Simulation summary

a Si vacancy near the interface of SiO2 on the polar faces of 4H-SiC, 0.7 Å into the 4H-SiC from interface 1, the Si face, (0001), of 4H-SiC against SiO2, at a site bonded to 3 C + 1 O
functional: HSE06
remark: one site in one model
net spin moment of the cell at charge -2: 2 μB
shortest C···C separation across the vacancy, charge state -2: 3.27 Å
highest Hirshfeld atomic spin density, on C, q = -2: 0.50 μB